Simulation summary

We ran harmonic transition-state theory on RPBE//rev-vdW-DF2 on the reaction SiH3CH3* → CH3* + SiH3* on Co/Si-terminated CoSi(100) precovered with 0.6 iPr-dad per nm² (1.56 nm² cell, iPr-dad: 1,4-diisopropyl-1,4-diazabutadiene) (remark: an adsorbed state may be short-lived; it may split as it lands; the barrier may be too high, as the path starts above the reactants' lowest state) and found that its log10 of the forward rate constant in s⁻¹ (200 °C) is -1.3, its log10 of the forward rate constant in s⁻¹ (300 °C) is 1.0 and its log10 of the forward rate constant in s⁻¹ (400 °C) is 2.7.